(100)-oriented Co$_{4}$Ir$_{2}$Pt surface (Imm2, #44), 3.9 Å film by LDA => near-Fermi-level density of states (DOS, window half-width ≈ 0.2 eV) 1.781 states/eV per atom, spin polarization near the Fermi level -29.53 %, highest spin moment of any atom 1.810 μB
(100)-oriented CaCo$_{4}$In$_{6}$ surface (I-42m, #121), 9.9 Å film by PBEsol => near-Fermi-level density of states (DOS, window half-width ≈ 0.2 eV) 1.016 states/eV per atom, spin polarization near the Fermi level -36.00 %, highest spin moment of any atom 1.514 μB